crystal	case	theory	remark	⁶⁷Zn C_Q [MHz]	EFG tensor asymmetry
amorphous In-Zn mixed oxide with a molar In-to-Zn ratio of 1:1	Zn atom (bonded to 4 O; 3.95 Å from the defect) at interstitial H (charge -1; as a hydroxyl; nearest metals Zn at 2.5 Å, Zn at 2.6 Å, Zn at 2.7 Å, In at 2.8 Å and Zn at 3.0 Å)	DFT-r2SCAN	such values missed their lab check; a learned potential made the glass; it may ionize in a larger cell; metals trap two of the electrons, and in HSE06 such forms are almost never as stable as charge +1; includes a lasting rearrangement of the glass	-25.9	0.22